First-principles data

At the r²SCAN on HSE06 geometries level, interstitial Fe in diamond-cubic Ge (Fd-3m) (at the measured lattice, charge +1, spin 3/2, about C3v symmetry, nucleus: Ge with 4 Ge at 2.45 to 2.52 Å and 1 Fe at 2.52 Å, 2.52 Å from the atom with the most spin, mean of 3 alike) (remark: the isotropic part lacks core polarization) shows an isotropic hyperfine coupling A_iso of the ⁷³Ge nucleus of -1.58 MHz and an anisotropic ⁷³Ge hyperfine coupling constant b (A∥ = a + 2b) of 0.68 MHz.
At the DD-PBE0 on HSE06 geometries level, mercury replacing germanium in rutile germania (P42/mnm, no. 136) (charge 0, spin 1, about D2h symmetry, nucleus: Ge with 6 O at 1.84 to 1.91 Å, 3.49 Å from the atom with the most spin, mean of 4 alike) (remark: the isotropic part lacks core polarization) shows an isotropic hyperfine coupling A_iso of the ⁷³Ge nucleus of 1.28 MHz and an anisotropic ⁷³Ge hyperfine coupling constant b (A∥ = a + 2b) of -0.18 MHz.